Calculated properties

Calculations on the complex formed by the Cd vacancy and an In-for-Cd substitution in cubic CdTe (charge -1, atom: Te with 1 In at 2.77 Å and 2 Cd at 2.83 Å, 2.6 Å from the defect) with DFT (r2SCAN) yield a Te Bader charge q (ground state) of -0.50 e and a change in Te Bader charge relative to the perfect crystal of 0.10 e.